Calculations on Nb2 Re2 S5 Te3 [P3m1, No. 156] (ε_biax = +2% in the (0001) plane, all other strains zero) with rev-vdW-DF2 yield an electronic density of states near the Fermi level (within about 0.4 eV) of 0.783 states/eV per atom, a total energy per atom referenced to zero strain of 6.528 meV atom⁻¹ and an average in-plane normal stress (+ tensile, − compressive) of 2.595 GPa.
With OFR2, we obtain for Al3 In3 N3 P2 Sb1 [Pmm2, No. 25] an electronic density of states near the Fermi level (within about 0.4 eV) of 0.240 states/eV per atom.
With LDA, we obtain for Au1 Pd5 Sn6 [P-3m1, No. 164] an electronic density of states near the Fermi level (within about 0.4 eV) of 0.391 states/eV per atom.
Calculations on MnNi2In3 [P4/mmm] (at 6 GPa) with HSE06 yield an electronic density of states near the Fermi level (within about 0.4 eV) of 0.293 states/eV per atom and a max. atomic spin moment ms of 4.268 Bohr magnetons.
With BEEF-vdW, we obtain for Cu1 Pt3 Zn4 [Cmcm, No. 63] an electronic density of states near the Fermi level (within about 0.4 eV) of 0.260 states/eV per atom.
Calculations on As3 Nb4 P1 Rh4 [Pm, No. 6] with WC yield an electronic density of states near the Fermi level (within about 0.4 eV) of 0.646 states/eV per atom.
Calculations on Ni1 Pt1 Ru6 [P4/nmm, No. 129] with r²SCAN yield an electronic density of states near the Fermi level (within about 0.4 eV) of 1.124 states/eV per atom.
Calculations on C5 Mo1 Si2 Ti2 [P3m1, No. 156] (P3m1 chemical order, 12% hetero-pairs) with r²SCAN yield an electronic density of states near the Fermi level (within about 0.4 eV) of 0.299 states/eV per atom and an energy difference ΔE with respect to the P3m1 arrangement having 25% dissimilar-atom pairs of 13.86 meV atom⁻¹.